{"compound": "sapphire (Al2O3)", "system": "substitutional Ca impurity at the Al site next to a substitutional Mg impurity at the Al site (Ca_Al–Mg_Al), charge -1, spin 1/2, about C1 symmetry, nucleus: Ca with 6 O at 2.08 to 2.33 Å, part of the defect, 2.12 Å from the atom with the most spin", "method": "r2SCAN on HSE06 geometries", "⁴³Ca nuclear quadrupole coupling constant [MHz]": -4.94, "local spin population from Voronoi analysis [electrons]": 0.018}
{"compound": "β-Ga2O3", "space_group": "C2/m", "system": "Ca on Ga's site next to a vacancy of Ga, charge -1, spin 1/2, on the Ga site with 4 O at a mean 1.84 Å and the Ga site with 6 O at a mean 2.00 Å, about C1 symmetry, nucleus: Ca with 7 O at 2.16 to 2.83 Å, part of the defect, 2.37 Å from the atom with the most spin", "method": "r2SCAN on HSE06 geometries", "⁴³Ca nuclear quadrupole coupling constant [MHz]": -4.68, "local spin population from Voronoi analysis [electrons]": 0.001}
{"compound": "GaN", "system": "substitutional Ca impurity at the Ga site (Ca_Ga), charge 0, spin 1/2, about Cs symmetry, nucleus: Ca with 4 N at 2.20 to 2.26 Å, part of the defect, 2.26 Å from the atom with the most spin", "method": "DD-PBE0 on HSE06 geometries", "⁴³Ca nuclear quadrupole coupling constant [MHz]": -3.57, "local spin population from Voronoi analysis [electrons]": 0.041}
{"compound": "AlN", "system": "substitutional Ca impurity at the Al site next to a substitutional Ca impurity at the Al site (Ca_Al–Ca_Al), charge +1, spin 3/2, about C1 symmetry, nucleus: Ca with 5 N at 2.17 to 2.89 Å, part of the defect, 2.22 Å from the atom with the most spin", "method": "DD-PBE0 on HSE06 geometries", "remark": "the ground state is unsure", "⁴³Ca nuclear quadrupole coupling constant [MHz]": -3.18, "local spin population from Voronoi analysis [electrons]": 0.084}